monoclinic As2Ca (010) [P2_1/m], slab thickness = 5.7 Å
functional: SCAN
remark: doubtful: the gap is so narrow that the bands may be crossed or inverted
calculated smallest direct gap: 0.332 eV

monoclinic Co3O6Rb (010) [C2/m], slab thickness = 12.6 Å
functional: PBEsol
density of states within about 0.2 eV of the Fermi level: 0.510 states/eV per atom
spin polarisation near the Fermi level: -80.52 %
largest spin moment on one atom: 1.795 μB